With r2SCAN+rVV10, we obtain for the reaction [C4H12NSi]* + Ru(chd)(CO)3 → [C4H12NSi]Ru(chd)(CO)2* + CO (Ru(chd)(CO)3 = tricarbonyl(1,3-cyclohexadiene)ruthenium) at a full inhibitor layer of bis(dimethylamino)dimethylsilane (bound by SiMe2(NMe2)2 + H* → SiC4H12N* + C2H7N; 2.1 per nm²), less one molecule per cell, on amorphous SiO₂ film surface with an areal OH density of 4.1/nm² (1.45 nm² periodic slab model) (remark: not checked against measurements; an unconfirmed saddle; one patch of a glass that a learned potential made; the reference layer relaxed to a lower form; the slab has a lower form) an energy of the transition state with respect to the separated reactants of 1.32 eV and a ΔE‡ (from the adsorbed state) of 2.03 eV.